{"compound": "LaPd2Au", "space_group": "Pmma", "method": "r2SCAN meta-GGA", "mean density of states in a window of roughly ±0.2 eV centred on E_F [states/eV per atom]": 0.285}
{"compound": "HfWO4", "system": "(100) slab, t_film ≈ 10 Å, surface ∥ parent {110}_tet, Se replacing the outermost O", "method": "MGGAC", "work function Φ [eV]": 5.53}
{"compound": "PdAu4Al", "space_group": "Amm2", "system": "(010) surface, 8.0 Å film", "method": "vdW-DF-cx", "work function Φ [eV]": 4.99}
{"compound": "Bi3SbAsSe2", "space_group": "P-1", "method": "PET-MAD-S 1.6 (machine-learned potential)", "average volume per atom [Å³ per atom]": 31.0}
{"compound": "Ga5PAs2Sb2(100) surface", "space_group": "I-4m2", "system": "8.2 Å thin film", "method": "SOGGA", "IP [eV]": 4.59}
{"compound": "ScInS3", "space_group": "Cmc21", "method": "TM", "electron effective mass [mₑ]": 1.24}
{"compound": "Mg4SnSe3Te2", "space_group": "Cm", "method": "HSE03", "theoretical E_g [eV]": 0.69}
{"compound": "Cs2TeCl4Br2", "space_group": "I4/mmm", "method": "PET-OMat-S (machine-learned potential)", "E_form [eV per atom]": -1.43}
{"compound": "Ca3ZrPd4(110) surface", "space_group": "P4/mmm", "system": "9.6 Å thin film", "method": "MACE-MPA-0 (machine-learned potential)", "γ_surf [J/m2]": 0.75}
{"compound": "HfMoO4", "space_group": "I41/amd", "system": "(110) surface, 3.5 Å film", "method": "DFT (PBEsol)", "largest on-site spin moment [μB]": 1.172}
{"compound": "SrPd2In", "space_group": "P63/mmc", "method": "PET-OMat-S (machine-learned potential)", "c44 [GPa]": 17.63, "Poisson's ratio (Hill)": 0.272, "longitudinal acoustic velocity (polycrystalline average) [km/s]": 3.217, "transverse sound velocity v_t of the polycrystalline aggregate [km/s]": 1.801, "θ_D from the mean sound velocity [K]": 206.4}
{"compound": "SrBiO2Cl", "space_group": "P21/m", "system": "Cl_i^{0}, 30-atom supercell", "method": "HSE06 hybrid DFT", "maximum host-atom displacement [angstrom]": 1.916}
{"compound": "Cd2HgTe3", "space_group": "Pmn21", "system": "(010) surface, 13.8 Å film", "method": "DFT (PBEsol)", "IP [eV]": 5.17}
{"compound": "YGa6Al", "space_group": "P4/mmm", "system": "V_Ga^{0} (site 1 of 2), 64-atom cell, μ_i = μ_i(pure element)", "method": "DFT (PBEsol)", "defect formation enthalpy ΔH_f [eV]": 0.85}
{"compound": "RbScHgBr6(11-20) surface", "space_group": "P312", "system": "3.5 Å thin film", "method": "HSE06 hybrid DFT", "IP [eV]": 7.61}
{"compound": "Mg2Zn5S7", "space_group": "R3m", "system": "V_S^{0} (site 3 of 7), 42-atom supercell", "method": "r2SCAN meta-GGA", "average outward breathing displacement of the defect's nearest neighbours [angstrom]": -0.182, "maximum host-atom displacement [angstrom]": 0.719}
{"compound": "RhAu4(110) surface", "space_group": "I4/m", "system": "13.5 Å thin film", "method": "HSEsol", "remark": "doubtful: it includes the strain energy of another functional's geometry", "γ_surf [J/m2]": 1.48}
{"compound": "Tl5BiTe4", "system": "(110) film, about 9 Å thick (on the ordered crystal's own axes), with In for the outermost Tl", "method": "OFR2", "IP [eV]": 4.45}
{"compound": "barium zirconate", "space_group": "I4/mcm", "system": "C_O (6-fold site), sublattice concentration 1/24", "method": "r2SCAN meta-GGA", "net spin magnetization integrated over the cell [μB]": 2}
{"compound": "AgSnSb", "space_group": "F-43m", "method": "DFT (PBEsol)", "c11 [GPa]": 96.09, "c12 [GPa]": 53.39, "c44 [GPa]": 0.13}
{"compound": "BaSrNi2O6", "space_group": "P-6m2", "method": "HISS+SOC", "remark": "doubtful: the cell and its end members may not have kept one structure", "formation energy referenced to the P63/mmc phases of BaNiO3 and SrNiO3 [meV/atom]": 12.18}
{"compound": "MoPt7N16", "space_group": "P-1", "system": "well-separated dopants", "method": "DFT (PBEsol)", "remark": "doubtful", "pairwise interaction energy ΔE_int (positive = repulsive) [eV]": -0.024}
{"compound": "Cu4Al", "space_group": "P-3m1", "method": "DFT (PBEsol)", "mean density of states in a window of roughly ±0.2 eV centred on E_F [states/eV per atom]": 0.325}
{"compound": "MgCu2SnTe4", "space_group": "P-42m", "system": "Cd_Cu, Cd doping level: 6.25%", "method": "DFT (PBEsol)", "mean density of states in a window of roughly ±0.4 eV centred on E_F [states/eV per atom]": 0.178}
{"compound": "K4InBrCl4", "space_group": "Cm", "method": "vdW-DF2", "remark": "doubtful: it includes the strain energy of another functional's geometry", "formation energy referenced to the I4/m phases of K4InBr5 and K4InCl5 [meV/atom]": 4.049}
{"compound": "Y2STeSe", "space_group": "Cm", "method": "r2SCAN+D3(BJ)", "average volume per atom [Å³ per atom]": 29.3}
{"compound": "InAl5", "space_group": "P4/mmm", "system": "(110) surface, 10.4 Å film", "method": "r2SCAN+rVV10", "mean density of states in a window of roughly ±0.2 eV centred on E_F [states/eV per atom]": 0.408}
{"compound": "CaLa2Pd", "system": "(100) slab, ~11 Å thick, indexed on the ordered crystal's axes, outermost Ca replaced by Sr", "method": "r2SCAN meta-GGA", "work function Φ [eV]": 2.64}
{"compound": "CoPt2Ni3(010) surface", "space_group": "Cm", "system": "5.3 Å thin film", "method": "HISS", "remark": "doubtful: the cells may differ in a second way, such as a distortion that only some of them made, so their differences needn't come from the stated change", "work function Φ [eV]": 4.60}
{"compound": "PbCd2STe2(11-20) surface", "space_group": "P3m1", "system": "4.7 Å thin film", "method": "sX-LDA", "theoretical minimum direct energy gap [eV]": 2.482}
{"compound": "Cs2KRbTe2Se4", "space_group": "Cm", "method": "r2SCANh", "theoretical E_g [eV]": 1.70}
{"compound": "In5As3PSb", "space_group": "P1", "method": "MACE-MPA-0 (machine-learned potential)", "K_0 [GPa]": 51}